DFT results

In<sub>6</sub>P<sub>5</sub>As (100) surface (C2), 6.3-Å-thick slab by DFT-r2SCAN -> valence band maximum below the vacuum level 5.33 eV
Al<sub>2</sub>B<sub>2</sub>P<sub>3</sub>Sb (11-20) surface (R3m), 9.1-Å-thick slab by DFT-r2SCAN -> valence band maximum below the vacuum level 5.16 eV
Sr<sub>2</sub>ZnPBi (010) surface (P2<sub>1</sub>/m), 8.9-Å-thick slab by DFT-PBEsol -> valence band maximum below the vacuum level 3.95 eV
In<sub>3</sub>P<sub>2</sub>As (100) surface (Pmn2<sub>1</sub>), 8.4-Å-thick slab by TASK -> valence band maximum below the vacuum level 5.38 eV